Simulation summary

crystal & symmetry & system & method & remark & result \\
\hline
germanium & Fd$\bar{3}$m & biaxial tension, ε$_{xx}$ = ε$_{yy}$, σ$_{zz}$ = 0, z ⊥ (110) & GGA-PBEsol & - & mean in-plane Cauchy stress at a biaxial strain of 12% 10.7 GPa; mean in-plane Cauchy stress at a biaxial strain of 14% 11.1 GPa; mean in-plane Cauchy stress at a biaxial strain of 16% 11.0 GPa \\
substitutional Al on an Ga site with added H near the amorphous Al$_{2}$O$_{3}$/amorphous InGa$_{3}$Zn$_{2}$O$_{8}$ interface & - & 2.1 Å from interface 1 on the amorphous InGa$_{3}$Zn$_{2}$O$_{8}$ side & HISS & one site in one model; shallow levels aren't counted & stable charge q between the valence and conduction band edges of a-InGa$_{3}$Zn$_{2}$O$_{8}$ 1 e \\